DFT results

model Mo native-oxide surface (amorphous MoO3, 4.1 OH sites/nm²) with respect to amorphous SiO2 (4.1 OH sites/nm²), initial uptake of tricarbonyl(trimethylenemethane)ruthenium with no inhibitor, gas-phase precursor at a pressure of 10 Pa by transition-state theory on optB88-vdW//r2SCAN+rVV10 (no better than guessing on published processes) (remark: r2SCAN+rVV10 missed its lab check on sticking probabilities; first steps on ideal surfaces, not a film's selectivity; one patch of a glass that a learned potential made; the reference surface relaxed to a lower form; the slab has a lower form; this approach missed its lab check on selectivity; uptake on oxidised Mo may be too low) -> log10 of the uptake rate on oxidised Mo over that on SiO2 at 150 °C 0.1